First-principles data

MoH(EtCp)2 adsorbed on Mo(110) by RPBE//rev-vdW-DF2 (remark: the same calculation in rev-vdW-DF2 missed its lab check) → formation energy with Mo(s), CH4(g) and H2(g) as reference states 14.56 eV
gas-phase EI fragmentation C2F5CN + e⁻ → [CF3CFCN]⁺ + F + 2e⁻, parent molecule: pentafluoropropionitrile by B2GP-PLYP-D3(BJ)//ωB97X-D3(BJ) (remark: this method's mean absolute error is over its lab check's limit) → thermodynamic threshold energy at 0 K 14.67 eV
zinc-blende GeSi [#216], Mn atom occupying a Ge lattice site, ordered model, neutral, 3 unpaired electrons, 1e20 defects/cm³ by r2SCAN + T-matrix and Boltzmann transport (remark: this method missed its lab check; leaves out scattering by the defect's spin or reorientation; rough, as its electronic state depends on the k-points; the real, disordered material conducts heat much less well) → phonon thermal conductivity kph at room temperature for a Casimir length of 20 nm 7.27 W/(m·K), phonon thermal conductivity kph at room temperature for a Casimir length of 100 nm 13.5 W/(m·K), phonon thermal conductivity kph at room temperature for a Casimir length of 1000 nm 19.3 W/(m·K)
the gas-phase dissociation Ta(NtBu)Br3⁺ → Ta(NtBu)Br2⁺ + Br by ωB97M-V//ωB97X-D3(BJ) (remark: not checked against measurements) → dissociation energy D_0 2.74 eV
hexagonal lanthanum oxide, interstitial Na atom, in the lowest form on its migration path by r2SCAN meta-GGA (remark: not checked against measurements) → lowest principal value of the force dipole tensor at defect charge q = +1, Fermi level at the top of the valence band (positive when it dilates the crystal) 3.5 eV, intermediate principal value of the elastic dipole tensor (positive = expansive) for charge state +1, Fermi level at the VBM 3.5 eV, largest elastic dipole eigenvalue at charge +1, Fermi energy at the valence-band maximum (positive if the lattice expands) 5.6 eV
H/Si(111) (initially one H atop each surface Si) with 5.2 × 10¹⁴ cm⁻² of the H replaced by Cl, recoil ejection of SiCl from the surface, kick along the outward normal to the group SiCl as a whole, which has 3 Si-Si bonds to the surface and whose Si lies 2.07 Å below the highest atom, 1.15 nm² cell at 0 K by r2SCAN+rVV10 on r2SCAN geometries (remark: the same calculation in r2SCAN missed its lab check on differences between elements' cohesive energies) → frozen-fragment dissociation energy for loss of neutral SiCl 6.48 eV
free pair of neutral zirconium and xenon atoms, lowest electronic state found, classical scattering by the repulsive part of the potential, by centre-of-mass energy by scalar-relativistic LDA (remark: not checked against measurements) → transport cross-section σtr at E = 100 eV 5.87 Å², transport cross-section σtr at E = 300 eV 3.59 Å², transport cross-section σtr at E = 1000 eV 1.92 Å², transport cross-section σtr at E = 3000 eV 1.03 Å²
silanol-terminated α-quartz SiO2(0001) slab (geminal SiOH: 9.7 nm⁻²), W atom (in C12H31N4W; bonded to 4 N, and to O of the surface) of reacted W(NtBu)2(NMe2)2 (turned into C12H31N4W (with H from the slab, on O)), coverage 0.70 per nm² by HSE06 ΔSCF on r2SCAN+rVV10 geometries (remark: not checked against measurements; other products may be lower; less sure for a transition metal in a compound) → core-level W 4f7/2 binding-energy shift (relative to W bonded to 4 N in gaseous W(NtBu)2(NMe2)2) 0.52 eV
clean Al(111) surface after uptake of 14.5 S atoms/nm², removal of one surface atom as Al(g), 0.83 nm² cell by RPBE//r2SCAN+rVV10 (remark: not checked against measurements; a rebuilt layer, which a real surface needn't reach; an upper bound) → lowest-energy removal cost among the sites examined, any ligands taken off the surface 3.29 eV
AlCl adsorbed on W(110) by optB88-vdW//rev-vdW-DF2 (remark: the same calculation in rev-vdW-DF2 missed its lab check on binding energies) → adsorption free energy in the harmonic approximation at 200 °C and 10 Pa -1.59 eV, adsorption free energy in the harmonic approximation at 300 °C and 10 Pa -1.36 eV, adsorption free energy in the harmonic approximation at 400 °C and 10 Pa -1.13 eV
amorphous indium gallium zinc oxide with an atomic ratio of In:Ga:Zn = 1:2:1, O atom (bonded to 3 Ga; 3.12 Å from the defect) at an O vacancy holding one H (charge -1; as H on metal; the missing O was bonded to 3 Ga; nearest metals Ga at 1.4 Å, Zn at 2.0 Å, Ga at 2.3 Å, Zn at 3.0 Å and Ga at 3.2 Å) by r2SCAN meta-GGA (remark: such values missed their lab check; a learned potential made the glass; metals trap two of the electrons, and in HSE06 such forms are almost never as stable as charge +1) → C_Q(¹⁷O) 5.35 MHz, quadrupolar asymmetry parameter ηQ 0.39
alpha-alumina, N atom occupying an O lattice site next to an Al vacancy, in its lowest form at each charge by DD-r2SCAN (remark: the supercell may bias an open shell's anisotropy; not checked against measurements) → gradient of formation energy against tensile biaxial strain, (001) plane, charge -1, p-type limit (EF at VBM) -211 meV/%, rate of change of the formation energy with uniaxial-stress tensile strain along [100], q = -1, Fermi energy at the valence band edge, lowest value over orientations -109 meV/%, upper limit over orientations of the formation energy vs. tensile strain slope, uniaxial stress along [100], charge -1, Fermi energy at the valence band edge -12 meV/%
unsupported 2-cation-layer ZrO2 (111) slab cleaved from the monoclinic P21/c phase, with 4 H2O taken up on each face per 49 Å² cell by r2SCAN+rVV10 (remark: not checked against measurements) → cation layer 1–2 spacing (surface layer = 1, avg. of both sides) 2.851 angstrom
gallium arsenide, Sb atom occupying a Ga lattice site, charge +1, 1 unpaired electron by DFT (PBEsol) (remark: from a small supercell, whose images affect the defect strongly) → minimum principal value of the onsite force-constant tensor Φii of the antimony atom 9.2 eV/Å², on-site force constant of Sb along the intermediate principal axis 9.3 eV/Å², largest eigenvalue of the on-site force-constant matrix of Sb 9.3 eV/Å²
FeOF2 → FeF2 + O (gas phase) by B2GP-PLYP-D3(BJ)//ωB97X-D3(BJ) (remark: not checked against measurements; the double hybrid and the other functionals disagree; spin-contaminated; an electronic state is unsure) → energy required to break the bond at T = 0 K 0.87 eV
w-Al0.75Sc0.25N with 6.25% Hf and 2.08% compensating vacancies on the cation sublattice, (0001) film at -1% biaxial strain, one quasi-random Al32Sc12Hf3N48 cell, single domain by r2SCAN meta-GGA (remark: not checked against measurements) → piezoelectric constant e33 2.46 C m⁻², piezoelectric constant e31 -0.68 C m⁻², piezoelectric constant e15 -0.27 C m⁻², e31,f piezoelectric coefficient of a substrate-clamped film -2.02 C m⁻²